* monoclinic Pt4Ni4GeSi7 in Pm, under biaxial strain of -3.6% in the (001) plane: DFT-r2SCAN electronic density of states near the Fermi level (within about 0.4 eV) 0.297 states/eV per atom